amorphous SiO2 film surface with an areal OH density of 4.1/nm², reaction O-[C3H9Si]* + MoOF4 → O-MoOF3* + [C3H9Si]F at a full inhibitor layer of (dimethylamino)trimethylsilane (bound by SiMe3(NMe2) + H* → SiC3H9* + C2H7N; 2.8 per nm²), 1.45 nm² cell, gas at 10 Pa | transition-state theory on optB88-vdW//r²SCAN+rVV10 (remark: not checked against measurements; one patch of a glass that a learned potential made; the separated products may be too high; the slab has a lower form; with estimated vibrations) | Ea,des of the gaseous product at 400 °C (Arrhenius) 0.96 eV | log10 k in s⁻¹ for the product desorption step at 400 °C 11.8